Simulation summary

We ran revTPSS on ZrTiSi2Se2 (P4mm) and found that its ΔE_f is -1.09 eV/atom.
When GaCoF6 (R-3) is calculated with TM (remark: doubtful: it includes the strain energy of another functional's geometry), the ΔE_f is -2.24 eV/atom.